r2SCAN gives the Sc-Zr-Zn compound ScZr2Zn (space group I4/mmm) an ωp of 2.63 eV, a square root of the mean-square Fermi velocity of 2.80 ×10⁵ m/s, a product of electrical resistivity ρ and carrier mean free path λ of 20.9 ×10⁻¹⁶ Ω m², a smallest principal plasma frequency of 1.59 eV, a plasma frequency along the direction where it is highest of 3.02 eV and a resistivity scaling figure of merit ρλ for the best axis of 16.2 ×10⁻¹⁶ Ω m².
r2SCAN gives Ca2ZnBiN (calcium zinc bismuth nitride) (space group P4/mmm) an electronic density of states at the Fermi level N(EF) of 0.11 per eV per atom.
r2SCAN with spin–orbit coupling predicts that the Mo-Pt-Al compound MoPt12Al3 (space group P4/mmm) has an anisotropy constant K of 0.19 MJ/m³ and an anisotropy energy E_ani of 0.29 meV per magnetic atom.
r2SCAN predicts that the Sr-Ca-Ni-Sn compound SrCaNi4Sn2 (space group P-6m2) has an unsigned quadrupole coupling constant (QCC) of Ca of 3.52 MHz, a highest nuclear quadrupole resonance frequency of calcium of 0.753 MHz, a Sn-site Vzz of 22.5 ×10²¹ V/m² and an asymmetry parameter of the electric field gradient at Sn of 0.00.
r2SCAN+rVV10 predicts that CsYbS2 (cesium ytterbium sulfide) (space group P63/mmc) has a ΔHf of -1.94 eV/atom.
r2SCAN gives the Y-Pt-Ga compound Y2Pt4Ga3 (space group Cmce) an average Y Bader charge of 1.81 e, an average Pt Bader charge of -1.28 e and an average Ga Bader charge of 0.50 e.
r2SCAN+rVV10 predicts that C14H6Dy2K2O18 (space group P-1) has a K-site Vzz of 1.90 ×10²¹ V/m², an asymmetry parameter of the electric field gradient at K of 0.84, an unsigned quadrupole coupling constant (QCC) of K of 2.77 MHz and a highest nuclear quadrupole resonance frequency of potassium of 1.54 MHz.
r2SCAN+rVV10 predicts that Cs2BiInBr6 (cesium bismuth indium bromide) (space group P21/c) has a shortest Bi–Br distance of 2.87 Å, a shortest In–Br distance of 3.08 Å and a shortest Cs–Br distance of 3.64 Å.
r2SCAN+rVV10 predicts that Ta2RuTe4 (tantalum ruthenium telluride) (space group P-1) has a B0 of 46 GPa.
HSE06 gives NaTlReBr6 (sodium thallium rhenium bromide) (space group P-31c) a calculated energy band gap of 2.45 eV.
r2SCAN shifted to the HSE06 gap predicts that NaCa2IO6 (space group P21/c) has a direct optical absorption onset E_onset at 1 μm⁻¹ of 5.38 eV, a calculated absorption edge offset above Eg of 0.48 eV, a direct optical absorption onset E_onset at 10 μm⁻¹ of 5.84 eV, an α_direct at λ = 589 nm of 0.00 per μm and an ideal solar cell efficiency for a 0.5 μm thick absorber with direct absorption only of 0.0 %.
r2SCAN gives Cu2InSi (copper indium silicide) (space group P21/m) an unsigned quadrupole coupling constant (QCC) of In of 78.0 MHz, a highest nuclear quadrupole resonance frequency of indium of 13.0 MHz, a Si-site Vzz of -4.27 ×10²¹ V/m² and an asymmetry parameter of the electric field gradient at Si of 0.43.
HSE06 predicts that Rb3Tl3GeO8 (space group R-3m) has a calculated energy band gap of 2.06 eV.
r2SCAN predicts that the Ta-Zn compound Ta5Zn (space group P4/mmm) has an average Ta Bader charge of 0.14 e and an average Zn Bader charge of -0.69 e.
r2SCAN gives Hf3Ga2Sb (hafnium gallium antimonide) (space group Pbcm) a number of 5d electrons per hafnium atom in filled states of 3.2, a hafnium 5d band centre (filled states only, Fermi level at zero) of -2.51 eV, a number of 4s electrons per gallium atom in filled states of 1.0, a gallium 4s band centre (filled states only, Fermi level at zero) of -7.14 eV, a number of 4p electrons per gallium atom in filled states of 2.3 and a gallium 4p band centre (filled states only, Fermi level at zero) of -3.45 eV.
r2SCAN gives the Sc-Co-Al compound Sc6CoAl3 (space group P21/m) a calculated energy band gap of 0.00 eV.
r2SCAN gives the Sr-Pt-Ag compound Sr4PtAg (space group P4/mmm) a small-sphere absorption in water over the 400–700 nm range of 54 μm²/μm³ and a small-sphere absorption in water over the 700–1350 nm range of 5.8 μm²/μm³.
r2SCAN predicts that the Co-Be compound CoBe2 (space group Cmcm) has a V/N of 8.3 Å3/atom.
r2SCAN gives the Th-Al compound Th2Al (space group I4/mcm) an unscreened Drude ħω_p of 3.99 eV, a minimum unscreened ħω_p over polarizations of 3.53 eV, a lowest volume plasmon energy Ep of 13.52 eV, a localised surface plasmon Q factor (−ε1/ε2) for 633 nm light of 0.63, a solar absorptivity of the opaque material of 25 % and a visible transmittance T_vis at a film thickness of 10 nm of 14 %.
r2SCAN predicts that the V-Cr-Fe compound V6CrFe (space group Cmmm) has a largest sphere-integrated spin magnetic moment of 1.61 Bohr magnetons.
r2SCAN+U+rVV10 predicts that FrFe2Cl6 (francium iron chloride) (space group C2) has a V/N of 32.9 Å3/atom.
r2SCAN gives Mg4VN4 (magnesium vanadium nitride) (space group P-1) an average electron effective mass of 3.30 m_0.
r2SCAN+rVV10 shifted to the HSE06 gap predicts that Ge2SeS (space group P21/m) has a long-wavelength refractive index of 3.40, a high-frequency relative permittivity of 11.5, an index of refraction n for 589 nm light of 4.26, a birefringence Δn at long wavelengths of 0.070, a birefringence at 589 nm of 0.377 and a direct optical absorption onset E_onset at 1 μm⁻¹ of 1.73 eV.
r2SCAN+rVV10 gives tin sesquiselenide (space group Pnma) a ΔHf of -0.43 eV/atom.